Calculated properties

- amorphous SiO2 with 4.1 OH per nm², etch step (*O)SiF3 + HF(g) → *OH + SiF4(g) (HF breaking the last Si-O back bond, with a neighbouring group of the surface as the proton's relay; once the site has reacted with 1 HF), at a site where one Si atom starts bonded to F at 1.56, F at 1.57, F at 1.57, O at 1.59 Å, 1.45 nm² cell: r2SCAN+rVV10 (remark: one patch of a glass that a learned potential made; one site of one small amorphous model; the saddle covers only a later part of the step; the surface is metastable, as it has a lower form) zero-point correction to the activation barrier (from the adsorbed state) -0.07 eV, zero-point correction to the transition-state energy (relative to the separated reactants) 0.02 eV
- Si(100)-(2×1) with 0.5 ML NH₂ and 0.5 ML H, one of each per dimer, every NH₂ on the same side of the dimer row, reaction N-H* + Hf(NEtMe)4 → N-Hf(NEtMe)3* + HNEtMe (first ligand exchange), lateral cell area of 1.18 nm²: r2SCAN+rVV10 (remark: crowded by its periodic images) zero-point correction to the activation barrier (from the adsorbed state) -0.12 eV, zero-point correction to the transition-state energy (relative to the separated reactants) -0.09 eV